Simulation summary

We ran PBEsol ΔSCF on r²SCAN+rVV10 geometries on a C atom (in C2H6NSn; bonded to 3 H and N; one of 2 alike) of the adsorbed product of the step O-H* + (O)2Sn(NMe2)2* → (O)3Sn(NMe2)* + HNMe2 (earlier: Sn(NMe2)4 binds at O-H and loses NMe2 as HNMe2, then the grafted group loses NMe2 as HNMe2 to another O-H) on a-SiO2 functionalized with OH at 4.1 groups/nm² (coverage 0.69 per nm²) (remark: not checked against measurements; one small patch, and a learned potential made the glass; the surface is metastable, as it has a lower form; the product may have lower forms) and found that its C 1s binding energy shift with respect to C bound to 3 H and one N in gas-phase TDMASn is 0.33 eV. When Rh incorporated on the Ga sublattice (Rh_Ga) in IGZO (space group #10) (with its cations ordered, in its lowest form at each charge) is calculated with hybrid DFT (HSE06) (remark: the supercell may bias an open shell's anisotropy; not checked against measurements), the ΔE^f (q = +1, E_F = E_v, hydrostatic, ΔV/V_0 = -1.5%) is 86 meV, the ΔE^f (q = +1, E_F = E_v, hydrostatic, ΔV/V_0 = +1.5%) is -82 meV, the change in defect formation energy at -2% biaxial strain in the (001) plane for charge state +1, with the Fermi level at the VBM is 9 meV, the change in defect formation energy at +2% biaxial strain in the (001) plane for charge state +1, with the Fermi level at the VBM is -13 meV, the ΔE^f (q = +1, E_F = E_v, σ ∥ [100], ε = -1%) is -25 meV and the ΔE^f (q = +1, E_F = E_v, σ ∥ [100], ε = +1%) is 23 meV.